Calculated properties

* LiSr2PdH5 (Pmmm): r2SCAN density 4.33 g/cm³, energy above competing phases 37 meV/atom, cohesive energy 2.90 eV/atom, states at Fermi level 0.21 per eV per atom
* AlInAs2 (thickness 0.5 um, dopant conc. 1E+15 cm-3): VASP (PBE) breakdown voltage 19.7 V, log10 of the tunnelling current at breakdown 2.28 A/cm², electrons' ionisation threshold 2.67 eV, electrons' drift velocity at breakdown 0.545 10⁷ cm/s